Simulation summary

Within r²SCAN+rVV10, NbS (space group I41md) is found to have a Wulff-averaged surface energy of 1.37 J m-2, a Wulff area fraction of the main facet family of 41 %, a particle flatness (Wulff model) of 1.16, a crystal elongation from the Wulff construction of 1, a particle sphericity from the Wulff construction of 0.95 and a formation energy of a 5 nm nanoparticle of -0.959 eV/atom. VBO4 (space group P21/c) was studied in r2SCAN, where its bulk modulus B_0 equals 7 GPa. Lu3Ba4LiH6O6 (space group Im-3m) was studied in DD-RSH-CAM with spin-orbit coupling, where its computed DD-RSH-CAM minimum direct gap minus fundamental gap equals 0.40 eV. Within r2SCAN, Hg3Au4CuPt4 (space group P3m1) is found to have a formation enthalpy of 0.06 eV/atom. Within r2SCAN, YGe (space group Cmcm) is found to have an atomic volume of 22.9 Å³ per atom. Within the study of adsorption in HSE06 (starting from r²SCAN's structures), the (0 0 1) Cr3MnO6 surface (space group P21) is found to have a HSE06-calculated hydrogen adsorption energy ΔE_H of -0.34 eV. Within r2SCAN, W3Si4 (space group I4/mmm) is found to have a bulk modulus B_0 of 248 GPa. Within r²SCAN+rVV10, Ca5Sr2Rb2 (space group P-3m1) is found to have a sliding energy barrier of 0.15 meV/Å^2 and an energy barrier for interlayer sliding at the more resistant gap if two exist of 0.15 meV/Å^2. HgCs2 (space group P42/mnm) was studied in r2SCAN, where its atomic volume equals 77.3 Å³ per atom. Rb2SnO3 (space group Cmcm) was studied in r2SCAN, where its computed energy gap equals 2.97 eV. Within r2SCAN, cubic perovskite MoBaO3 (space group Pm-3m) is found to have a largest atomic magnetic moment of 0.82 Bohr magnetons, a magnetic polarization J of 0.00 T, a magnitude of the spin polarisation P at the Fermi energy of 0.00 % and a lowest energy among non-FM spin configurations, referenced to FM of -112 meV per magnetic atom. Within r²SCAN+rVV10, MgGeTeO6 (space group P-31c) is found to have a ρ of 5.53 g/cc, an energy above the lowest-energy combination of other phases of 2 meV atom⁻¹ and a cohesive energy of 4.69 eV/atom. Within PBEsol, AlSc (space group I-4m2) is found to have a ρ of 3.16 g/cc and a DOS at E_F of 0.65 per eV per atom. Ti3GeO8 (space group P4122) was studied in an optimally tuned hybrid (PBE-based, with a spin-orbit correction), where its computed energy difference ΔE_g between the smallest direct and fundamental band gaps using the optimally tuned (OT) hybrid equals 0.03 eV. Within r²SCAN+D4, AgHf2Te2 (space group I4/mmm) (remark: the magnetic order is undecided) is found to have a largest atomic magnetic moment of 0.25 Bohr magnetons, a magnetic polarization J of 0.00 T, a magnitude of the spin polarisation P at the Fermi energy of 0.00 % and a lowest energy among non-FM spin configurations, referenced to FM of -3.3 meV per magnetic atom. ZnIr4Ni3 (space group P-6m2) was studied in r2SCAN, where its largest atomic magnetic moment equals 0.93 Bohr magnetons, its magnetic polarization J equals 0.51 T, its magnitude of the spin polarisation P at the Fermi energy equals 51 % and its lowest energy among non-FM spin configurations, referenced to FM equals 24 meV per magnetic atom. SnTi6MnO16 (space group Cmm2) was studied in r²SCAN+U, where its ρ equals 4.72 g/cc and its energy above the lowest-energy combination of other phases equals 27 meV atom⁻¹. Within r2SCAN, a neutral Ni vacancy in Ni2Pd4GaSi5 (space group Pmc21) is found to have a vacancy-induced change in total magnetic moment of 0.00 Bohr magnetons. Within r²SCAN+U, TaLuO4 (space group I41/a) is found to have a magnetization M of 0.00 μ_B/atom. LiSiB6 (space group Cmce) (gap: HSE06, wavelength: 589, thickness: 500) was studied in r²SCAN with independent particles and HSE06's gap, at long wavelengths, where its static refractive index in the independent-particle approximation equals 2.79 and its IPA birefringence Δn(0) in the static limit equals 0.019. HgAg2SiTe3Se (space group Cm) was studied in G0W0 with spin-orbit coupling, where its computed energy gap equals 0.91 eV. Within HSEsol, Mg16Cd7SnSe8S16 (space group P1) is found to have a formation enthalpy of -1.23 eV/atom. Within r2SCAN, MoO3 (space group P21212) is found to have a magnetization M of 0.00 μ_B/atom. Within r²SCAN+rVV10, Ti3ZrN4 (space group Pm-3m) is found to have a ρ of 5.93 g/cc, an energy above the lowest-energy combination of other phases of 75 meV atom⁻¹, a cohesive energy of 6.94 eV/atom and a DOS at E_F of 0.41 per eV per atom. Ni4BaO8 (space group R-3m) was studied in HSE06, where its largest atomic magnetic moment equals 1.70 Bohr magnetons, its magnetic polarization J equals 0.00 T and its lowest energy among non-FM spin configurations, referenced to FM equals -3 meV per magnetic atom. Within r2SCAN, Ni2Co2Mn2ScSb3 (space group I-4m2) is found to have a modulus of rigidity of 67 GPa and a Young's modulus E of 170 GPa. Mo6Ta3RbSi18N36 (space group P-6m2) was studied in r2SCAN, where its formation enthalpy equals -1.15 eV/atom. RbCuZnTe2 (space group Cm) (no spin) was studied in r2SCAN, where its atomic volume equals 28.5 Å³ per atom. Within r2SCAN, KBa3MgTa3N8 (space group P21/c) is found to have a formation enthalpy of -1.25 eV/atom. OsRe6CN2 (space group P-6m2) was studied in r2SCAN, where its modulus of rigidity equals 232 GPa and its Young's modulus E equals 588 GPa. Within r²SCAN+rVV10, the (3 1 0) PaTlO3 surface (space group Pm-3m) is found to have a surface energy per unit area of 1.11 J m-2. the (0 1 0) Bi3Co surface (space group P21/c) was studied in r²SCAN+rVV10, where its surface energy per unit area equals 0.31 J m-2.